crystal, symmetry, system, theory, remark, result
α-cristobalite SiO2(101) with 4.9 single silanols per nm², -, "band of the Si-O stretch of OH bonded to Si (mixed with the motion of the slab's own bonds; the higher in wavenumber of 2 such; 2 modes per cell) at the reacting site after the step O-SiMe3* + SiH2Cl2 → O-SiH2Cl* + SiMe3Cl (earlier: SiMe3(NMe2) binds at O-H and loses NMe2 as HNMe2), 1.6 nm² cell", r²SCAN+rVV10, such values missed their lab check in r2SCAN+rVV10; the product may have lower forms, harmonic wavenumber of the band's lowest mode 951 cm-1; harmonic wavenumber of the band's highest mode 959 cm-1
ruthenium metal, P6_3/mmc, "solute element W at the (0001)-oriented free surface, unreconstructed, with the A step (close-packed, with a square microfacet), on the vicinal (01-19) surface with terraces 10.5 Å wide on average, between A and B steps in turn, one W per 8.1 Å of step, with W in place of a top-layer Ru atom at the step's foot", PBEsol, -, magnetic moment of W 0.0 μB
zirconium disilicide, Cmcm, "O_i diffusion, at the highest saddle for diffusion within the (010) plane, O next to 2 Si and 1 Zr", r2SCAN, -, shortest O-Si distance 1.65 Å; shortest O-Zr distance 2.10 Å; distance of O from the nearest ideal Si site 1.09 Å; length of O's hop 1.34 Å
monoclinic HfO2, P21/c, "C on O's site next to Y on Hf's site, charge +2, spin 1/2, on the O site with 3 Hf at a mean 2.08 Å, about C1 symmetry, nucleus: Hf with 6 O at 2.03 to 2.28 Å and 1 C at 2.52 Å, 2.52 Å from the atom with the most spin", HSE06, the isotropic part lacks core polarization, isotropic ¹⁷⁷Hf hyperfine coupling a 62.2 MHz; axial ¹⁷⁷Hf hyperfine coupling b (A∥ = a + 2b) 6.57 MHz
titanium trialuminide, I4/mmm, "P_i diffusion, on the way P takes a site of Al and pushes that atom out, in the fastest direction, along [001], under 1 bar each of PH3 and H2, as if the solution stayed dilute and no compound formed", RPBE + harmonic transition-state theory on rescaled r²SCAN geometries and vibrations, not checked against measurements, log10 of the permeability in atoms/(m s) (100 °C) -13.6; log10 of the permeability in atoms/(m s) (400 °C) 3.0; log10 of the permeability in atoms/(m s) (800 °C) 10.9
a free-standing (001) film of 6 cation layers cut from polar orthorhombic (Pca21) Hf0.5Zr0.5O2, -, "polar axis c, Hf and Zr in alternate planes, 1×2 cell, with 2 × (OH⁻ added on the positive face and H⁺ added on the negative face), doped with 1 Ca for Hf and 1 O vacancy per 53 Å² cell, dopants in the middle layers", r²SCAN+rVV10, not checked against measurements, mean change on doping in the bond vectors of cation layer 1 (counted from the polarization's positive face) 0.49 Å; mean change on doping in the bond vectors of cation layer 2 (counted from the polarization's positive face) 0.42 Å; mean change on doping in the bond vectors of cation layer 3 (counted from the polarization's positive face) 0.26 Å; mean change on doping in the bond vectors of cation layer 4 (counted from the polarization's positive face) 0.10 Å; mean change on doping in the bond vectors of cation layer 5 (counted from the polarization's positive face) 0.05 Å; mean change on doping in the bond vectors of cation layer 6 (counted from the polarization's positive face) 0.02 Å
dimolybdenum carbide(100) surface, Pbcn, "ζ-Fe2N-type structure, axes a < c < b, 18.9 Å slab, relaxed in the 1×1 cell, a cut that shares one atomic plane's atoms between the two sides, with C outermost on both sides, for the Mo atom 1.05 Å below the outermost atom", r2SCAN, -, outward displacement from the bulk site -0.14 Å; lateral displacement from the bulk site 0.16 Å; Bader charge 0.62 e; shortest Mo-C distance 1.969 Å
gaseous BCl2(Me-amd), -, "name: dichloro(N,N'-dimethylacetamidinato)borane", binary-encounter-Bethe (BEB) theory on G0W0 levels//ωB97X-D3(BJ), this method missed its lab check, peak total electron-impact ionization cross section 24.0 Å²
"first TS, Si-Si cleavage of Si(SiH3)F2-SiH3 (Si cluster) by OH⁻, aq.", -, "6 further explicit waters, etchant at 1 mol/L, associative path; at this point: Si-O forms and H transfer", B3LYP-D4/C-PCM, -, Si-Si distance (bond to the leaving group) 2.342 Å; magnitude of the imaginary frequency 418 cm-1; Si-O distance (forming bond) 2.487 Å; angle between the forming bond and the bond to the leaving group 79 degrees
solid In(C8H13O3)3 (C8H13O3 has SMILES CC([O-])=CC(=O)OC(C)(C)C), -, "molecular crystal, space group P21/c, 4 formula units per primitive cell, hypothetical packing copied from the Fe analogue", r²SCAN+rVV10//rev-vdW-DF2, the same calculation in rev-vdW-DF2 missed its lab check on differences between like compounds, static sublimation energy (no vibrations) 167.8 kJ/mol; sublimation enthalpy at 298 K (estimated as the static energy minus 2RT) 162.9 kJ/mol
cubic Y2O3, Ia-3, "N on O's site next to a vacancy of Y, charge +1, spin 1/2, on the Y site with 6 O at a mean 2.28 Å, about C1 symmetry, nucleus: Y with 6 O at 2.21 to 2.43 Å and 1 N at 2.87 Å, 2.87 Å from the atom with the most spin", DD-PBE0 on HSE06 geometries, -, net spin on the atom (in its Voronoi cell) 0.006 electrons
m-zirconium dioxide, -, "Zr-site Hf neighboring Zr-site Mg (HfZr–MgZr), charge -2, atom: O with 2 Zr at 2.10 to 2.23 Å, 1 Hf at 2.17 Å and 1 Mg at 2.26 Å, 2.2 Å from the defect", HSE06 ΔSCF on r²SCAN geometries, such values missed their lab check, core-level O 1s binding-energy shift (relative to the same site in the perfect crystal) -0.79 eV; core-level O 1s binding-energy shift (relative to the mean over O's sites in the perfect crystal) -0.54 eV
gaseous AlBr3(NHMe2), -, name: tribromo(dimethylamine)aluminium, G0W0@ωB97X-D3(BJ)//ωB97X-D3(BJ), -, "binding energy of occupied level 1 (counted from the highest, with levels of like energy grouped) 10.1 eV"
adsorbate-free CoSi2(111) cut to expose an intact Si-Co-Si sandwich layer, -, "I atom (bonded to Ti, and to Co and Si of the surface; one of 2 alike) of intact adsorbed TiI4, coverage 0.91 per nm²", PBEsol ΔSCF on r²SCAN+rVV10 geometries, "its lab check passed, but had no case like this; partly dissociated, with a bond stretched by over 18%; at best metastable, as a reacted form is lower", "core-level I 3d5/2 binding energy (from the Fermi level, calibrated to one measured line) 619.79 eV"
"H-transfer step from adsorbed CH2C(O)CHCO to the Rh(100) surface, CH2C(O)CHCO* → CHC(O)CHCO* + H*", -, -, rev-vdW-DF2, not checked against measurements, reaction energy (each species adsorbed separately) 0.38 eV
the reaction CH3C(O)2CHC(CH2)O* → CH3C(O)2CHC(CH)O* + H* on Ir(100), -, -, harmonic transition-state theory on RPBE//rev-vdW-DF2, -, "log10 of the forward rate constant in s⁻¹ (200 °C) 7.6; log10 of the forward rate constant in s⁻¹ (300 °C) 8.6; log10 of the forward rate constant in s⁻¹ (400 °C) 9.3; log10 of the backward rate constant in s⁻¹ (300 °C, per site at unit coverages) 7.0"
zincblende SiGe, F-43m, "Si-site Cd (CdSi), an ordered alloy, charge 0, spin 1, about C3v symmetry, nucleus: Cd with 4 Ge at 2.50 to 2.60 Å, part of the defect, 2.6 Å from the atom with the most spin", DD-PBE0 on HSE06 geometries, the ground state is unsure; probably depends on the cell's size; the isotropic part lacks core polarization, isotropic ¹¹¹Cd hyperfine coupling a 72.5 MHz; axial ¹¹¹Cd hyperfine coupling b (A∥ = a + 2b) 24.4 MHz
O vacancy near the interface of orthorhombic HfO2(100) on amorphous SiO2, -, "5.0 Å into the amorphous SiO2 from interface 1, total charge 0, reaction: Si-Si + a free H atom → Si• + H-Si, or a bridge of H", r2SCAN, one path at one site in one model; an end point may not be fully relaxed; may include a change elsewhere in the stack; the start is hardly a minimum; only H's modes are counted; not checked against measurements, zero-point correction to the forward barrier (with hydrogen) 0.001 eV; zero-point correction to the forward barrier (with deuterium) 0.001 eV; zero-point correction to the reverse barrier (with hydrogen) -0.206 eV; zero-point correction to the reverse barrier (with deuterium) -0.146 eV; zero-point correction to the reaction energy (with hydrogen) 0.207 eV; zero-point correction to the reaction energy (with deuterium) 0.146 eV
a shorted capacitor of tetragonal (P4mm) PbZr0.5Ti0.5O3 (001) between Rh-ended RhAl(001) electrodes, -, "16 cation planes thick, ending in (Zr,Ti)O2 below and PbO above, ordered alloy, CsCl-type RhAl strained to fit the film, abrupt single-domain model, polarized toward the top interface", RPBE on r²SCAN+rVV10 geometries, not checked against measurements; the electrode is strained by up to 5.2%, out-of-plane electric field in the film (negative if it opposes the polarization) -1.5 MV/cm
"hydroxylated wurtzite ZnO(0001), with 5.6 bridging OH per nm²", -, "adsorbed product of the step O-H* + O-GaMe2* → (O)2GaMe* + CH4 (earlier: GaMe3 binds at O-H and loses Me as CH4), coverage 0.92 per nm²", r²SCAN on r²SCAN+rVV10 geometries, the slab has an unscreened polarization field; the product may have lower forms, shift of the vacuum level by the adsorbate (relative to the adsorbate-free surface) 0.98 eV
bare Pt(111), -, "ordered monolayer of the sulfonic acid C6H6O3S (R-SO3H → RSO3* + ½ H2, R = phenyl), 4.28 molecules per nm², 2 per cell", optB88-vdW on rev-vdW-DF2 geometries, not checked against measurements; includes a rearrangement of the surface, "reaction energy per molecule (from the uncoated surface and the gas, negative if favourable) -0.99 eV"
silicon-I, -, "substitutional N impurity neighboring a substitutional S impurity (NSi–SSi), in its lowest form at each charge", HSE06, -, "change in formation energy at a hydrostatic volume change of -1.5% (charge +1, Fermi level at the valence band top) -197 meV; change in formation energy at a hydrostatic volume change of +1.5% (charge +1, Fermi level at the valence band top) 187 meV; change in formation energy at -2% biaxial strain in the (001) plane in the most favourable orientation (charge +1, Fermi level at the valence band top) -264 meV; change in formation energy at +2% biaxial strain in the (001) plane in the most favourable orientation (charge +1, Fermi level at the valence band top) 456 meV; change in formation energy at -1% strain under uniaxial stress along [110] in the most favourable orientation (charge +1, Fermi level at the valence band top) -96 meV; change in formation energy at +1% strain under uniaxial stress along [110] in the most favourable orientation (charge +1, Fermi level at the valence band top) 19 meV"
amorphous Ga-Zn oxide (Ga:Zn = 5:1), -, "O atom (bonded to 3 Ga; 2.86 Å from the defect) at an O vacancy with one H 2.2 Å away (charge -1; as H on metal; the missing O was bonded to 2 Ga and 1 Zn; the metals nearest to the vacant site are Ga at 1.6 Å, Ga at 1.7 Å, Zn at 2.4 Å, Ga at 3.0 Å and Ga at 3.1 Å)", HSE06 on r²SCAN geometries, such values missed their lab check; a learned potential made the glass; metals trap two of the electrons, quadrupole coupling C_Q of ¹⁷O 6.00 MHz
clean (111) surface of copper, -, "C atom (bonded to 3 H and Si; one of 3 alike) of intact adsorbed SiMe3(NH2), coverage 1.14 per nm²", r²SCAN on r²SCAN+rVV10 geometries, the hole is probably overscreened in this small cell, "Bader charge of C (with the core hole, counting its charge) -1.45 e; adsorbate's gain of Bader electrons with the core hole (which overstates the charge transfer) 0.34"